Calculated properties

When the point defect Mn_Zr in tetragonal ZrO2 is calculated with HSE06, the Mn–O nearest-neighbour bond length for charge 0 is 1.86 Å, the magnitude of the Mn displacement from its lattice site for defect charge 0 is 0.38 Å, the Mn–O nearest-neighbour bond length for charge -1 is 1.90 Å, the magnitude of the Mn displacement from its lattice site for defect charge -1 is 0.31 Å, the Mn–O nearest-neighbour bond length for charge -2 is 2.12 Å and the magnitude of the Mn displacement from its lattice site for defect charge -2 is 0.01 Å.